DFT results

crystal & theory & remark & result \\
\hline
LaTaO4(100) [P21/c] covered by YScO3(100) [Pnma] & r2SCAN+rVV10 & - & work of separation 1.52 J/m²; d_min (film–substrate) 2.30 Å; interfacial dipole shift 0.728 eV \\
Xe(111) [Fm-3m] covered by AuSn(0001) [P63/mmc] & r2SCAN+rVV10 & this method failed a lab check: work of separation & work of separation 0.255 J/m² \\